Compound & Symmetry & System & Method & Remark & Substitution energy E_sub [eV] \\
\hline
NbW2MoS8 & P1 & Cr atom occupying a W lattice site (Cr_W) (site 1 of 2), 1 out of 6 & DFT-PBEsol & doubtful: it includes the strain energy of another functional's geometry & 0.63 \\
Bi2OS2 & Ibam & As atom occupying a Bi lattice site (As_Bi), 1 out of 12 & DFT-PBEsol & - & 0.51 \\
Sc8Ge3BiTe4 & R-3m & Si atom occupying a Ge lattice site (Si_Ge), 1 out of 6 & PET-OMAD-S (machine-learned potential) & - & 0.39 \\
Y5AgZn2 & Fmmm & Ca substituting for Y (15-fold site), 1 in 20 & hybrid DFT (HSE06) & - & 0.31 \\
La2AsTe & R3m & Br substituting for Te, 1 in 13 & hybrid DFT (HSE06) & doubtful: it includes the strain energy of another functional's geometry & 0.12 \\
Rb4AuICl2 & P2/m & Te atom occupying a Cl lattice site (Te_Cl) (site 2 of 2), 1 out of 8 & hybrid DFT (HSE06) & - & 3.19 \\
Cu3SbS4 & Pmn2_1 & In atom occupying a Sb lattice site (In_Sb), 1 out of 4 & DFT-PBEsol & - & -1.15 \\
TaSi3C4 & P3m1 & B atom occupying a C lattice site (B_C) (site 3 of 4), 1 out of 16 & DFT (r2SCAN) & - & 0.99 \\
Al2PAs & R3 & Ge atom occupying an Al lattice site (Ge_Al) (site 3 of 4), 1 out of 16 & MS-B86bl & doubtful: it includes the strain energy of another functional's geometry & 1.44 \\
Zr6PdIn & Pm-3 & Zn substituting for In, 1 in 4 & hybrid DFT (HSE06) & - & 0.66 \\
Zn2SnSiP4 & I-4 & Ge atom occupying a Si lattice site (Ge_Si), 1 out of 5 & DFT (LDA) & doubtful: it includes the strain energy of another functional's geometry & 0.43 \\
Cs2Tl3Br5 & C2/m & Zn atom occupying a Tl lattice site (Zn_Tl) (6-fold site), 1 out of 9 & PET-OMat-S (machine-learned potential) & - & 1.21 \\
Sc2PAs & P4/mmm & Sb atom occupying an As lattice site (Sb_As), 1 out of 8 & PET-MAD-S 1.6 (machine-learned potential) & - & 1.47 \\
Cu3AsS4 & P-43m & Na atom occupying an As lattice site (Na_As), 1 out of 4 & SevenNet-l3i5 (machine-learned potential) & - & -0.33 \\
NbW2Mo & F-43m & Ti atom occupying a W lattice site (Ti_W) (next to 4 Mo and 4 W), 1 out of 16 & DFT (r2SCAN) & - & -0.04 \\
TiIr6Rh & Fm-3m & Fe atom occupying a Rh lattice site (Fe_Rh), 1 out of 4 & DFT-PBEsol & doubtful & -0.08 \\